Simulation summary

| Formula | Space group | Case | Method | net spin magnetisation per cell [Bohr magnetons] | Maximum local spin moment [Bohr magnetons] |
|---|---|---|---|---|---|
| GdZnAsO | P4/nmm, #129 | neutral arsenic on the gadolinium site, 32-atom cell | DFT (PBEsol) | 49 | 6.839 |